At the r2SCAN meta-GGA level, YNiIr2B (P4/mmm) shows a plasma frequency of 2.25 eV, a rms Fermi velocity of 4.01 ×10⁵ m/s, a resistivity times mean free path of 46.5 ×10⁻¹⁶ Ω m², a lowest plasma frequency of 2.13 eV, a highest plasma frequency of 2.30 eV and a resistivity times mean free path along best axis of 37.7 ×10⁻¹⁶ Ω m².
According to r2SCAN meta-GGA, ZrTa2AlC2 (P63/mmc, No. 194) has a plasma frequency of 3.86 eV, a rms Fermi velocity of 5.86 ×10⁵ m/s, a resistivity times mean free path of 19.6 ×10⁻¹⁶ Ω m², a lowest plasma frequency of 2.29 eV, a highest plasma frequency of 4.44 eV and a resistivity times mean free path along best axis of 15.0 ×10⁻¹⁶ Ω m².
At the r2SCAN meta-GGA level, Pd2CuAl (P4/mmm, No. 123) shows a plasma frequency of 6.11 eV, a rms Fermi velocity of 8.32 ×10⁵ m/s, a resistivity times mean free path of 11.6 ×10⁻¹⁶ Ω m², a lowest plasma frequency of 4.92 eV, a highest plasma frequency of 6.63 eV and a resistivity times mean free path along best axis of 9.51 ×10⁻¹⁶ Ω m².
At the r2SCAN meta-GGA level, Ca5Pt3 (I4/mcm, No. 140) shows a plasma frequency of 2.67 eV, a rms Fermi velocity of 4.75 ×10⁵ m/s, a resistivity times mean free path of 34.4 ×10⁻¹⁶ Ω m², a lowest plasma frequency of 2.52 eV, a highest plasma frequency of 2.93 eV and a resistivity times mean free path along best axis of 27.8 ×10⁻¹⁶ Ω m².
At the r2SCAN meta-GGA level, Ce4AmN5 (I4/mmm, No. 139) shows a plasma frequency of 2.39 eV, a rms Fermi velocity of 2.11 ×10⁵ m/s, a resistivity times mean free path of 24.5 ×10⁻¹⁶ Ω m², a lowest plasma frequency of 1.66 eV, a highest plasma frequency of 2.68 eV and a resistivity times mean free path along best axis of 21.5 ×10⁻¹⁶ Ω m².
At the r2SCAN+rVV10 level, Y6SnSb2Te3 (C2/m, No. 12) shows a plasma frequency of 3.84 eV, a rms Fermi velocity of 7.50 ×10⁵ m/s, a resistivity times mean free path of 25.5 ×10⁻¹⁶ Ω m², a lowest plasma frequency of 3.67 eV, a highest plasma frequency of 3.95 eV and a resistivity times mean free path along best axis of 24.2 ×10⁻¹⁶ Ω m².
According to r2SCAN meta-GGA, La3Mg3Ir2Au (P-62m, No. 189) has a plasma frequency of 3.07 eV, a rms Fermi velocity of 3.55 ×10⁵ m/s, a resistivity times mean free path of 20.8 ×10⁻¹⁶ Ω m², a lowest plasma frequency of 2.59 eV, a highest plasma frequency of 3.86 eV and a resistivity times mean free path along best axis of 13.3 ×10⁻¹⁶ Ω m².
According to r2SCAN meta-GGA, Nb3Cu3C (Fd-3m, No. 227) has a plasma frequency of 3.27 eV, a rms Fermi velocity of 3.48 ×10⁵ m/s and a resistivity times mean free path of 16.3 ×10⁻¹⁶ Ω m².
At the r2SCAN meta-GGA level, CaLaNi2 (Amm2, No. 38) shows a plasma frequency of 3.51 eV, a rms Fermi velocity of 3.86 ×10⁵ m/s, a resistivity times mean free path of 16.2 ×10⁻¹⁶ Ω m², a lowest plasma frequency of 2.90 eV, a highest plasma frequency of 3.88 eV and a resistivity times mean free path along best axis of 13.8 ×10⁻¹⁶ Ω m².
According to r2SCAN meta-GGA, V4MnAl (C2/m, No. 12) has a plasma frequency of 2.16 eV, a rms Fermi velocity of 1.73 ×10⁵ m/s, a resistivity times mean free path of 20.0 ×10⁻¹⁶ Ω m², a lowest plasma frequency of 1.75 eV, a highest plasma frequency of 2.62 eV and a resistivity times mean free path along best axis of 14.5 ×10⁻¹⁶ Ω m².
At the r2SCAN meta-GGA level, InTiSe2 (R3m, No. 160) shows a plasma frequency of 3.37 eV, a rms Fermi velocity of 4.21 ×10⁵ m/s, a resistivity times mean free path of 19.6 ×10⁻¹⁶ Ω m², a lowest plasma frequency of 1.60 eV, a highest plasma frequency of 3.97 eV and a resistivity times mean free path along best axis of 14.3 ×10⁻¹⁶ Ω m².
According to r2SCAN meta-GGA, RhPt2Bi4 (C2/m, No. 12) has a plasma frequency of 4.73 eV, a rms Fermi velocity of 6.90 ×10⁵ m/s, a resistivity times mean free path of 16.0 ×10⁻¹⁶ Ω m², a lowest plasma frequency of 3.75 eV, a highest plasma frequency of 5.55 eV and a resistivity times mean free path along best axis of 11.7 ×10⁻¹⁶ Ω m².
According to r2SCAN meta-GGA, Fe2IrB (Cmcm, No. 63) has a plasma frequency of 4.34 eV, a rms Fermi velocity of 4.17 ×10⁵ m/s, a resistivity times mean free path of 12.6 ×10⁻¹⁶ Ω m², a lowest plasma frequency of 4.24 eV, a highest plasma frequency of 4.52 eV and a resistivity times mean free path along best axis of 11.5 ×10⁻¹⁶ Ω m².
According to r2SCAN meta-GGA, HfNi4Zn8 (I4/mmm) has a plasma frequency of 4.33 eV, a rms Fermi velocity of 4.33 ×10⁵ m/s, a resistivity times mean free path of 12.2 ×10⁻¹⁶ Ω m², a lowest plasma frequency of 3.72 eV, a highest plasma frequency of 4.60 eV and a resistivity times mean free path along best axis of 11.1 ×10⁻¹⁶ Ω m².
According to r2SCAN meta-GGA, Zr2Fe12As7 (Pm, No. 6) has a plasma frequency of 1.24 eV, a rms Fermi velocity of 1.44 ×10⁵ m/s, a resistivity times mean free path of 49.2 ×10⁻¹⁶ Ω m², a lowest plasma frequency of 1.10 eV, a highest plasma frequency of 1.34 eV and a resistivity times mean free path along best axis of 39.9 ×10⁻¹⁶ Ω m².
According to r2SCAN+rVV10, La6AsTe3S2 (C2/m) has a plasma frequency of 2.57 eV, a rms Fermi velocity of 4.30 ×10⁵ m/s, a resistivity times mean free path of 34.0 ×10⁻¹⁶ Ω m², a lowest plasma frequency of 1.82 eV, a highest plasma frequency of 2.90 eV and a resistivity times mean free path along best axis of 27.8 ×10⁻¹⁶ Ω m².
At the r2SCAN meta-GGA level, Ta2RhAu (P4/mmm, No. 123) shows a plasma frequency of 6.12 eV, a rms Fermi velocity of 5.32 ×10⁵ m/s, a resistivity times mean free path of 7.45 ×10⁻¹⁶ Ω m², a lowest plasma frequency of 5.09 eV, a highest plasma frequency of 6.58 eV and a resistivity times mean free path along best axis of 6.36 ×10⁻¹⁶ Ω m².
According to r2SCAN meta-GGA, NiAs-type IrSb has a plasma frequency of 6.65 eV, a rms Fermi velocity of 8.62 ×10⁵ m/s, a resistivity times mean free path of 9.89 ×10⁻¹⁶ Ω m², a lowest plasma frequency of 6.29 eV, a highest plasma frequency of 6.83 eV and a resistivity times mean free path along best axis of 9.67 ×10⁻¹⁶ Ω m².
According to r2SCAN meta-GGA, Ni4PdPt (Pmmm, No. 47) has a plasma frequency of 6.13 eV, a rms Fermi velocity of 3.97 ×10⁵ m/s, a resistivity times mean free path of 6.80 ×10⁻¹⁶ Ω m², a lowest plasma frequency of 5.65 eV, a highest plasma frequency of 6.62 eV and a resistivity times mean free path along best axis of 5.78 ×10⁻¹⁶ Ω m².
According to r2SCAN meta-GGA, Ir6Zn5Ga (Immm, No. 71) has a plasma frequency of 7.09 eV, a rms Fermi velocity of 7.54 ×10⁵ m/s, a resistivity times mean free path of 8.42 ×10⁻¹⁶ Ω m², a lowest plasma frequency of 6.88 eV, a highest plasma frequency of 7.37 eV and a resistivity times mean free path along best axis of 8.03 ×10⁻¹⁶ Ω m².
At the r2SCAN meta-GGA level, Sc3Mg2Ag4 (P-3m1) shows a plasma frequency of 3.34 eV, a rms Fermi velocity of 3.29 ×10⁵ m/s, a resistivity times mean free path of 15.9 ×10⁻¹⁶ Ω m², a lowest plasma frequency of 3.31 eV, a highest plasma frequency of 3.41 eV and a resistivity times mean free path along best axis of 15.9 ×10⁻¹⁶ Ω m².
At the r2SCAN meta-GGA level, YAg6Al4 (P-6m2) shows a plasma frequency of 5.41 eV, a rms Fermi velocity of 7.88 ×10⁵ m/s, a resistivity times mean free path of 14.3 ×10⁻¹⁶ Ω m², a lowest plasma frequency of 5.09 eV, a highest plasma frequency of 6.00 eV and a resistivity times mean free path along best axis of 11.0 ×10⁻¹⁶ Ω m².
According to r2SCAN meta-GGA, Mg5Ni2Ga12 (Cmmm) has a plasma frequency of 4.25 eV, a rms Fermi velocity of 6.09 ×10⁵ m/s, a resistivity times mean free path of 17.6 ×10⁻¹⁶ Ω m², a lowest plasma frequency of 4.07 eV, a highest plasma frequency of 4.53 eV and a resistivity times mean free path along best axis of 16.1 ×10⁻¹⁶ Ω m².
According to r2SCAN meta-GGA, ThFe2Ge2 (I4/mmm) has a plasma frequency of 2.17 eV, a rms Fermi velocity of 2.98 ×10⁵ m/s, a resistivity times mean free path of 35.2 ×10⁻¹⁶ Ω m², a lowest plasma frequency of 1.88 eV, a highest plasma frequency of 2.66 eV and a resistivity times mean free path along best axis of 25.6 ×10⁻¹⁶ Ω m².
According to r2SCAN meta-GGA, Sr3Ag (Cmcm, No. 63) has a plasma frequency of 2.95 eV, a rms Fermi velocity of 3.74 ×10⁵ m/s, a resistivity times mean free path of 22.6 ×10⁻¹⁶ Ω m², a lowest plasma frequency of 2.65 eV, a highest plasma frequency of 3.25 eV and a resistivity times mean free path along best axis of 18.6 ×10⁻¹⁶ Ω m².
At the r2SCAN+rVV10 level, EuSnP (P4/nmm, No. 129) shows a plasma frequency of 4.04 eV, a rms Fermi velocity of 5.24 ×10⁵ m/s, a resistivity times mean free path of 22.1 ×10⁻¹⁶ Ω m², a lowest plasma frequency of 2.29 eV, a highest plasma frequency of 4.67 eV and a resistivity times mean free path along best axis of 19.7 ×10⁻¹⁶ Ω m².
According to r2SCAN meta-GGA, Sr2Cu2ZnAl (Ibam, No. 72) has a plasma frequency of 4.26 eV, a rms Fermi velocity of 5.06 ×10⁵ m/s, a resistivity times mean free path of 15.1 ×10⁻¹⁶ Ω m², a lowest plasma frequency of 2.72 eV, a highest plasma frequency of 4.90 eV and a resistivity times mean free path along best axis of 11.7 ×10⁻¹⁶ Ω m².
According to r2SCAN meta-GGA, Sc6PtAs2S3 (C2/m, No. 12) has a plasma frequency of 2.74 eV, a rms Fermi velocity of 3.25 ×10⁵ m/s, a resistivity times mean free path of 23.4 ×10⁻¹⁶ Ω m², a lowest plasma frequency of 1.99 eV, a highest plasma frequency of 3.33 eV and a resistivity times mean free path along best axis of 16.9 ×10⁻¹⁶ Ω m².
At the r2SCAN meta-GGA level, FeAuSn2 (P-3m1) shows a plasma frequency of 5.24 eV, a rms Fermi velocity of 7.26 ×10⁵ m/s, a resistivity times mean free path of 14.1 ×10⁻¹⁶ Ω m², a lowest plasma frequency of 4.12 eV, a highest plasma frequency of 5.71 eV and a resistivity times mean free path along best axis of 12.1 ×10⁻¹⁶ Ω m².
According to r2SCAN meta-GGA, Sc3Cu4Ga4 (Immm, No. 71) has a plasma frequency of 3.85 eV, a rms Fermi velocity of 3.68 ×10⁵ m/s, a resistivity times mean free path of 13.4 ×10⁻¹⁶ Ω m², a lowest plasma frequency of 3.59 eV, a highest plasma frequency of 4.14 eV and a resistivity times mean free path along best axis of 12.0 ×10⁻¹⁶ Ω m².
At the r2SCAN+rVV10 level, CuNb2S4 (P3m1, No. 156) shows a plasma frequency of 2.40 eV, a rms Fermi velocity of 3.31 ×10⁵ m/s, a resistivity times mean free path of 29.5 ×10⁻¹⁶ Ω m², a lowest plasma frequency of 0.43 eV, a highest plasma frequency of 2.93 eV and a resistivity times mean free path along best axis of 19.9 ×10⁻¹⁶ Ω m².
At the r2SCAN meta-GGA level, Ba2SrAg6 (P6/mmm, No. 191) shows a plasma frequency of 4.01 eV, a rms Fermi velocity of 7.25 ×10⁵ m/s, a resistivity times mean free path of 23.2 ×10⁻¹⁶ Ω m², a lowest plasma frequency of 3.11 eV, a highest plasma frequency of 4.39 eV and a resistivity times mean free path along best axis of 20.2 ×10⁻¹⁶ Ω m².